MS1 predicts that Sc3VO4Cl4 (Fmm2, no. 42) (remark: doubtful: it includes the strain energy of another functional's geometry) has a mixing energy relative to ScOCl and VOCl in the Pmmn structure of 7.911 meV per atom.